First-principles data

HSE06 on r2SCAN geometries gives an O atom (bonded to 2 In and 2 Ga at 2.03 to 2.25 Å) in a-In-Ga-O (cation ratio In:Ga = 2:1) (defect-free, quenched sample 4) (remark: such values missed their lab check; a learned potential made the glass; the sign means little, as η is near 1) a nuclear quadrupole coupling constant C_Q of ¹⁷O of -1.11 MHz.